Simulation summary

amorphous HfO₂ with 6.7×10¹⁴ OH/cm², reaction [C3H7O]* + Hf(NMe2)4 → NMe2* + [C3H7O]Hf(NMe2)3 (Hf(NMe2)4 = tetrakis(dimethylamido)hafnium) at a full inhibitor layer of isopropanol (bound by iPrOH + OH* → C3H7O* + H2O; 5.0 per nm²), less one molecule per cell,, 1.19 nm² cell / HSE06-D3(BJ)//r²SCAN+rVV10 (remark: not checked against measurements; an unconfirmed saddle; one patch of a glass that a learned potential made) / ETS relative to the separated reactants 2.31 eV / activation barrier relative to the adsorbed state 3.06 eV
bare ruthenium(0001), reaction TaCl5 → TaCl4* + Cl* at a full inhibitor layer of (dimethylamino)trimethylsilane (bound by SiMe3(NMe2) → SiC5H14N* + ½ H2; 1.9 per nm²), 1.57 nm² cell / r²SCAN+rVV10 (remark: may include the layer's own decomposition; the inhibitors move aside, over an unknown barrier) / Bader charge of the reacting Ru atom at the transition state 0.10 e
wz-CoO(0001) with 5.7 bridging OH nm⁻², as a model of the native oxide on cobalt, reaction Ru(tmm)(CO)3 → C7H5O3Ru* + H* (by C-H scission, and then H2O leaves to the gas; Ru(tmm)(CO)3 = tricarbonyl(trimethylenemethane)ruthenium) at a full inhibitor layer of butanethiol (bound by BuSH + OH* → C4H9S* + H2O; 5.7 per nm²), less one molecule per cell,, 1.40 nm² cell, gas at 10 Pa / transition-state theory on HSE06-D3(BJ)//r²SCAN+rVV10 (remark: not checked against measurements; from a constrained structure, not a true saddle; the highest top is that of the by-product's leaving; the true top may be higher; with estimated vibrations) / lg(r_net / s⁻¹) per site, competing pathways excluded, T = 150 °C -39.2 / lg(r_net / s⁻¹) per site, competing pathways excluded, T = 250 °C -31.8 / lg(r_net / s⁻¹) per site, competing pathways excluded, T = 350 °C -26.8
bare tungsten(110), reaction MoO2(acac)2 → C10H13MoO6* + H* (by C-H scission; MoO2(acac)2 = bis(acetylacetonato)dioxomolybdenum) at a full inhibitor layer of aniline (bound by aniline → C6H6N* + ½ H2; 2.7 per nm²), less one molecule per cell,, 1.48 nm² cell, gas at 10 Pa / transition-state theory on optB88-vdW//r²SCAN+rVV10 (remark: not checked against measurements; with estimated vibrations) / Arrhenius Ea of the reaction from the adsorbed state at 250 °C 1.03 eV / log10 of the forward rate constant from the adsorbed state (s⁻¹) at 250 °C 3.2 / log kb (base 10, backward reaction, s⁻¹) at 250 °C 6.1 / log10 of the reactive sticking probability at 250 °C 0.0
bare Cu(111), reaction C4H9S* → C4H9* + S* at a full inhibitor layer of butanethiol (bound by BuSH → C4H9S* + ½ H2; 6.1 per nm²), 1.48 nm² cell / transition-state theory on optB88-vdW//r²SCAN+rVV10 (remark: r2SCAN+rVV10 missed its lab check on layers' densities and losses; the product can fall back, so it assumes a further step that takes 1 s; the products may lie far above their lowest places; with estimated vibrations) / lg(r_net / s⁻¹) per site, competing pathways excluded, T = 150 °C -14.4
amorphous SiO2 with 4.1 OH per nm², reaction O-[C3H9Si]* + GaMe3 → O-GaMe2* + [C3H9Si]Me (GaMe3 = trimethylgallium) at a full inhibitor layer of (dimethylamino)trimethylsilane (bound by SiMe3(NMe2) + H* → SiC3H9* + C2H7N; 2.8 per nm²), 1.45 nm² cell / r²SCAN+rVV10 (remark: one patch of a glass that a learned potential made; the slab has a lower form) / reacting Si-C distance at the transition state 2.20 angstrom / reacting Ga-O distance at the transition state 1.96 angstrom / reacting Si-O distance at the transition state 2.13 angstrom / reacting Ga-C distance at the transition state 2.20 angstrom
bare TiN(100), reaction [C2H5S]* + Ru(EtCp)2 → EtCp* + [C2H5S]Ru(EtCp) (Ru(EtCp)2 = bis(ethylcyclopentadienyl)ruthenium) at a full inhibitor layer of diethyl disulfide (bound by Et2S2 → 2 C2H5S*; 2.8 per nm²), less one molecule per cell,, 1.78 nm² cell, gas at 10 Pa / transition-state theory on rev-vdW-DF2//r²SCAN+rVV10 (remark: not checked against measurements; from a constrained structure, not a true saddle; the constraint may raise the top; with estimated vibrations) / log10 of the forward rate constant from the adsorbed state (s⁻¹) at 250 °C -11.2
non-crystalline Si₃N₄ with areal densities of 4.3 F and 4.3 NH per square nanometre, reaction N-H* + RuCp2 → N-Ru(C5H5)* + CpH (RuCp2 = bis(cyclopentadienyl)ruthenium), 1.16 nm² cell, gas at 10 Pa / transition-state theory on HSE06-D3(BJ)//r²SCAN+rVV10 (remark: not checked against measurements; its edge-sharing tetrahedra may be unusually reactive; one patch of a glass that a learned potential made; the slab has a lower form) / Arrhenius activation energy for desorption of the gaseous product at 250 °C 1.57 eV / log10 of the rate coefficient for desorption of the gaseous product in s⁻¹ at 250 °C 4.0